According to DD-PBE0 on HSE06 geometries, the complex formed by an oxygen interstitial and a chlorine substitutional on oxygen (O_i–Cl_O) in monoclinic ZrO2 [P2_1/c, no. 14] (charge -2, spin 1/2, on the O site with 3 Zr at a mean 2.09 Å, about C1 symmetry, nucleus: Cl with 4 Zr at 2.46 to 2.79 Å and 6 O at 2.52 to 2.81 Å, part of the defect, 2.48 Å from the atom with the most spin) (remark: the isotropic part lacks core polarization) has an isotropic ³⁵Cl hyperfine coupling a of -3.47 MHz and an axial ³⁵Cl hyperfine coupling b (A∥ = a + 2b) of -0.42 MHz.